Computed values

a free-standing (10-10) film of 10 cation layers cut from α (corundum, R-3c) Ga2O3, indexed on a 5.0 × 5.0 × 13.4 Å cell, bare; r2SCAN+rVV10 (remark: not checked against measurements); longitudinal surface stress along the 4.99 Å edge of the surface cell (negative if compressive): 0.93 N/m; surface stress ⊥ 4.99 Å cell edge (+ tensile, − compressive): -0.84 N/m; unsigned shear surface stress along the cell's 4.99 Å side: 0.01 N/m